Simulation summary

monoclinic Pb3Bi2Si3O12 (space group P21) | DD-r2SCANH with spin-orbit coupling | calculated bandgap 4.72 eV